Computed values

Task: estimate the optPBE-vdW result for ZrOsCoGa (F-43m).
Answer: formation energy -0.37 eV/atom

Task: estimate the PBEsol result for PbCdSn2Se4 (P-1).
Answer: volume 25.8 Å³/atom